{"formula": "4H-SiC", "sg": "No. 186", "case": "pair made of a F interstitial defect and O at the C position, 4H polytype, charge 0, spin 1/2, on the quasi-cubic site of C, about Cs symmetry, nucleus: C with 4 Si at 1.84 to 1.89 Å, 1.84 Å from the atom with the most spin, mean of 2 alike", "xc": "PBEsol on HSE06 geometries", "isotropic ¹³C hyperfine coupling a [MHz]": 20.2, "axial ¹³C hyperfine coupling b (A∥ = a + 2b) [MHz]": 0.82, "net spin on the atom (in its Voronoi cell) [electrons]": 0.022}